Simulation summary

crystal & space group & system & method & remark & plasma energy of the conductivity under 0.5 eV by DMFT [eV] \\
\hline
zeta-Ti$_4$N$_3$ & - & - & r2SCAN+DMFT at 600 K with no U on the anions, paramagnetic, from the conductivity under 0.5 eV & - & 4.05 \\
Li$_5$ReO$_5$ & C2/m & - & r2SCAN+DMFT at 600 K with no U on the anions, paramagnetic, from the conductivity under 0.5 eV & as a metal, which may be false & 2.61 \\
low-temperature Mn$_4$Al$_{11}$ & - & - & r2SCAN+DMFT at 600 K with a fixed double counting, paramagnetic, from the conductivity under 0.5 eV & - & 2.07 \\
Mn$_2$Fe$_3$Al$_4$ & P$\bar{3}$m1 & - & r2SCAN+DMFT at 600 K with a fixed double counting, paramagnetic, from the conductivity under 0.5 eV & - & 3.79 \\
Mn$_2$Co$_3$Si & P6$_3$/mmc & double counting: fixed, bands: r2scan, kelvin: 600, wavelength: 5000 & r2SCAN+DMFT at 600 K with a fixed double counting, paramagnetic, from the conductivity under 0.5 eV & - & 4.65 \\
NdCo4B & P6/mmm & - & r2SCAN+DMFT at 600 K with a fixed double counting, paramagnetic, from the conductivity under 0.5 eV & - & 4.25 \\
Ti4O5 & I4/m & - & r2SCAN+DMFT at 600 K with no U on the anions, paramagnetic, from the conductivity under 0.5 eV & - & 4.29 \\
ordered Hf$_{0.25}$Ti$_{0.75}$N & Cmmm & - & r2SCAN+DMFT at 600 K with no U on the anions, paramagnetic, from the conductivity under 0.5 eV & - & 7.17 \\
Ti$_5$N$_4$ & I4/m & - & r2SCAN+DMFT at 600 K with no U on the anions, paramagnetic, from the conductivity under 0.5 eV & - & 4.46 \\
Fe$_5$Co$_3$ & Im$\bar{3}$m & - & r2SCAN+DMFT at 600 K with a fixed double counting, paramagnetic, from the conductivity under 0.5 eV & - & 5.34 \\
Ti5MoN6 & C2/m & - & r2SCAN+DMFT at 600 K with no U on the anions, paramagnetic, from the conductivity under 0.5 eV & - & 5.18 \\
Sm$_2$Mn$_2$Fe$_{15}$ & R$\bar{3}$m & - & r2SCAN+DMFT at 600 K with a fixed double counting, paramagnetic, from the conductivity under 0.5 eV & - & 4.60 \\